[r2SCAN] WNiGa (space group Cmmm): formation energy from the elements = 0.03 eV/atom
[LDA] CdZn5S5Se (space group P3m1) (remark: doubtful: it includes the strain energy of another functional's geometry): formation energy from the elements = -0.79 eV/atom
[MACE-MPA-0 (machine-learned potential)] MgGe2O5 (space group Cmcm): formation energy from the elements = -2.04 eV/atom
[PET-OMAD-S (machine-learned potential)] ordered In0.75Ga0.25Lu (space group P4/mmm): formation energy from the elements = -0.54 eV/atom
[HSE06] PdAu2AgIn2 (space group R3m) (remark: doubtful: it includes the strain energy of another functional's geometry): formation energy from the elements = -0.16 eV/atom
[PBEsol] rutile PbO2: formation energy from the elements = -0.82 eV/atom; vs measured: formation enthalpy -277.4 kJ/mol, or -0.9584 eV/atom (plattnerite, 298.15 K)
[r²SCAN+D3(BJ)] CO2 (space group Pnma), optimized starting from the Pna2_1 phase: formation energy from the elements = -1.40 eV/atom
[MACE-MPA-0 (machine-learned potential)] Hf3Sb2 (space group R-3m): formation energy from the elements = -0.31 eV/atom
[PET-OMAD-S (machine-learned potential)] ordered Sr0.5Ca0.5S2 (space group P4/nbm): formation energy from the elements = -1.46 eV/atom
[RPA@r²SCAN] C4H8N3O4P (space group P1): formation energy from the elements = -0.61 eV/atom
[HSE06] AgCdSeF (space group P4/nmm) (remark: doubtful: it includes the strain energy of another functional's geometry): formation energy from the elements = -0.97 eV/atom
[r2SCAN] Sr2Mg2ZnHg3Si4 (space group Cm): formation energy from the elements = -0.21 eV/atom
[PET-OMat-S (machine-learned potential)] MnTaSe3 (space group P21/m) (remark: doubtful: it includes the strain energy of another functional's geometry): formation energy from the elements = -0.62 eV/atom
[MACE-MPA-0 (machine-learned potential)] Co5Ge (space group P-3m1): formation energy from the elements = 0.00 eV/atom
[HSE06] Hf4Zn2In5 (space group P2/m): formation energy from the elements = -0.24 eV/atom
[PBEsol] HgZnSTe (space group R3m): formation energy from the elements = -0.33 eV/atom
[r2SCAN] AgSnBi2Te4 (space group P2/m): formation energy from the elements = -0.15 eV/atom
[PBEsol] Y3Pd2Al (space group P4/mmm): formation energy from the elements = -0.72 eV/atom
[PBEsol] CdMgSeTe (space group R3m): formation energy from the elements = -0.74 eV/atom
[rev-vdW-DF2] Ti2SiN (space group R-3m) (remark: doubtful: it includes the strain energy of another functional's geometry): formation energy from the elements = -1.22 eV/atom
[SCAN] Zr2Pt6B (space group Fm-3m) (remark: doubtful: it includes the strain energy of another functional's geometry): formation energy from the elements = -0.89 eV/atom
[HSE06] AgAlHBr3 (space group P1): formation energy from the elements = -0.80 eV/atom
[r2SCAN] Ba2ZnAsSb (space group Cmc21): formation energy from the elements = -1.10 eV/atom
[r²SCAN+D3(BJ)] W3NbSe8 (space group P-6m2): formation energy from the elements = -0.70 eV/atom
[PET-OMAD-S (machine-learned potential)] AlNb4Mo5 (space group P4/mmm): formation energy from the elements = -0.07 eV/atom
[SCAN] Si4AsN3O2 (space group P1), P1 order with 42% unlike pairs (remark: doubtful: it includes the strain energy of another functional's geometry): formation energy from the elements = -1.45 eV/atom
[MACE-MPA-0 (machine-learned potential)] In2Ga5P7 (space group R3m): formation energy from the elements = -0.34 eV/atom
[MS-PBEl] Sn3Hg3S2Te4 (space group Pm) (remark: doubtful: it includes the strain energy of another functional's geometry): formation energy from the elements = -0.14 eV/atom
[PBEsol] SrTaO2 (space group C2/m) (remark: doubtful: it relaxed to a cell whose proportions differ from the given one's by over 8%): formation energy from the elements = -1.95 eV/atom
[PBEsol] SrGeOSe2 (space group P212121): formation energy from the elements = -1.46 eV/atom
[PET-OMat-S (machine-learned potential)] HfSnZnN (space group Cmcm) (remark: doubtful: it includes the strain energy of another functional's geometry): formation energy from the elements = -0.28 eV/atom
[PBEsol] TiMoMn4 (space group F-43m): formation energy from the elements = -0.19 eV/atom